First-principles data

Crystal	Symmetry	System	Method	Result
Pb<sub>2</sub>SnSSe<sub>2</sub>	P-3m1	-	r2SCAN meta-GGA	formation energy -0.6 eV/atom
W<sub>5</sub>V<sub>2</sub>	I4/mmm	-	LAK	density of states within about 0.2 eV of the Fermi level 0.519 states/eV per atom
MnNi<sub>6</sub>Ga	P4/mmm	uniaxial strain ∥ [001]: -2.4%, transverse dimensions constant	WC	density of states within about 0.2 eV of the Fermi level 0.914 states/eV per atom; spin polarisation near the Fermi level -15.76 %; largest spin moment on one atom 2.901 μB
CO<sub>2</sub> (carbon dioxide)	P4<sub>2</sub>/mnm	P = 4 GPa	CAM-B3LYP	theoretical smallest direct gap 12.45 eV